Formula; Symmetry; Case; Theory; Formation energy [eV per atom]; experimental value
LiNiCrO3; C2/m, no. 12; -; r2SCAN+U; -2.00; -
Tl2C6S; R-3m; -; r2SCAN+rVV10; -0.11; -
Cr3TcO8; Cmmm; -; DFT (r2SCAN); -2.09; -
PaNiGe; F-43m, no. 216; -; DFT (r2SCAN); -0.57; -
AgRuO3; R-3, no. 148; -; vdW-DF-cx; -0.69; -
brannerite-type CuV2O6; C2/m; -; r2SCAN+U+rVV10; -1.98; -
Na2Au2In; P4/mbm, no. 127; -; DFT (r2SCAN); -0.33; -
KGdS2; R-3m, no. 166; -; DFT (r2SCAN); -2.15; -
TiFe2; Fd-3m, no. 227; no spin; DFT (PBE); -0.23; TiFe2 (P63/mmc): formation enthalpy -87.446 kJ/mol (298 K)
Mn2F5; C222_1, no. 20; -; r2SCAN+U; -2.85; -
LiLuRh; Pnma, no. 62; -; DFT (PBE); -0.53; -
InAl3Se6; Pc; -; DFT (r2SCAN); -0.93; -
Ti2NiAl5Si2; I4/mmm, no. 139; no spin; DFT (r2SCAN); -0.45; -
NaGeON; Pca2_1, no. 29; -; DFT (r2SCAN); -1.18; -
LiAlO2; I41/amd; -; DFT (r2SCAN); -2.94; LiAlO2 (phase not stated): formation enthalpy -284.5 kcal/mol
Cs2CeI4Cl2; I4/mmm, no. 139; -; DFT (r2SCAN); -1.84; -